Simulation summary

[r2SCAN+rVV10] SnIn₅O₈ [No. 216]: compression modulus = 139 GPa
[r2SCAN meta-GGA] CsIn₅Te₄O₁₂I₄Br₄ [No. 1]: compression modulus = 15 GPa
[r2SCAN meta-GGA] ScCaAsF₂ [No. 186]: compression modulus = 79 GPa
[r2SCAN meta-GGA] Ba₃Li₄As₄ [No. 71]: compression modulus = 39 GPa
[r2SCAN+rVV10] Ca₃Li₂Ge₂Te₄Se₂ [No. 166]: compression modulus = 45 GPa
[r2SCAN meta-GGA] Na3Ag2AuS3 [Cmcm]: compression modulus = 20 GPa
[r2SCAN+rVV10] AlMg₂NaS₄ [No. 31]: compression modulus = 53 GPa
[r2SCAN meta-GGA] AlHf₅Si₂ [No. 140]: compression modulus = 134 GPa
[r2SCAN meta-GGA] ordered CsW₃Br₁.₅Cl₅.₅ [No. 159]: compression modulus = 9 GPa
[r2SCAN+rVV10] Cs2NaNi3RhTe6 [R-3m]: compression modulus = 35 GPa
[r2SCAN+U] ordered K₀.₅Na₀.₅MoO₂ [No. 166]: compression modulus = 107 GPa
[r2SCAN meta-GGA] Ta₂BeSiO₈ [No. 119]: compression modulus = 268 GPa
[DFT (PBEsol)] Zn₂Sc [No. 194]: compression modulus = 93 GPa
[r2SCAN meta-GGA] Co₃Zr₂YSb₂Te [No. 156]: compression modulus = 127 GPa
[r2SCAN meta-GGA] PdFeSi [No. 189]: compression modulus = 168 GPa
[r2SCAN+U] orthorhombic TiGdO₃: compression modulus = 188 GPa